Crystal  Symmetry  Case  Theory  Remark  Result
SiSe2  P21/c  Pd substituting for Si (site 2 of 2), 1 in 8  HSE06+D3(BJ)  -  total spin moment per cell 0.000 Bohr magnetons; largest on-site spin moment 0.000 Bohr magnetons
AgCuCdSiSe4  I-4  Zn substituting for Cd, 1 in 4  r2SCAN  -  unit-cell parameter a 5.772 Å; lattice constant c 11.35 Å; mean distance between the dopant and its 4 nearest neighbours 2.544 Å; lattice volume change on a per-atom basis -1.335 %
Co2Mg2Si  P4/mbm  -  r2SCAN  -  unit-cell parameter a 5.755 Å; lattice constant c 4.224 Å; crystallographic density Dx 4.619 g/cm³; mean nearest-neighbour (NN) spacing 2.381 Å; average distance between Co and its 3 nearest neighbours 2.240 Å
VTa7C8  P-1  neutral Ta vacancy (site 4 of 4), 32-atom cell  v2-sregTM  -  DOS within ~0.4 eV of EF 0.329 states/eV per atom
NiZrHf2  P4/mmm  (110) face, 8.9 Å film  r2SCAN  -  specific surface energy 1.72 J/m^2
SnInAu2  -  (100)-oriented slab, about 8 Å thick ({11-20} on the underlying hexagonal axes), with Ag for the outermost In  HSE06  -  WF 4.46 eV
Pd2CaSrP2  Pmm2  -  MACE-MPA-0 (machine-learned potential)  -  mean atomic volume 21.1 Å³/atom
W5S7Se3  -  Te substitutional on S (site 3 of 7) in a sheet, 1 in 14  HISS  doubtful  electron affinity 3.56 eV
Pd2Pt9Sb  P4/mmm  neutral Pd vacancy, 24-atom cell, from the pure elements  r2SCAN  -  energy of formation 0.72 eV
Al3AgTi2  P3m1  (11-20) face, 8.7 Å film  rMS-RPBEl  doubtful: it includes the strain energy of another functional's geometry  specific surface energy 1.39 J/m^2
SnRhZr  P-62c  Bi substitutional on Sn, 1 in 12  LDA  -  DOS within ~0.4 eV of EF 0.430 states/eV per atom
Ag4Au3  Immm  (010) face, 6.1 Å film  EAM (force field)  -  specific surface energy 1.01 J/m^2
delafossite CuScO2  R-3m  Hf substitutional on Cu, 1 in 7  r2SCAN+rVV10  -  total spin moment per cell 1 Bohr magnetons; largest on-site spin moment 0.193 Bohr magnetons
Mn  Pm-3n  (111) surface, 6.6 Å film  SCAN+rVV10  doubtful: it includes the strain energy of another functional's geometry  specific surface energy 1.10 J/m^2
Ga2NiY  Cmcm  (001) face, 9.9 Å film  PET-OMat-S (machine-learned potential)  -  specific surface energy 1.35 J/m^2
InSc4Y2N7  C2/m  neutral Sc vacancy (site 1 of 2), 42-atom cell, from the pure elements  AM05  doubtful: it includes the strain energy of another functional's geometry  energy of formation 9.34 eV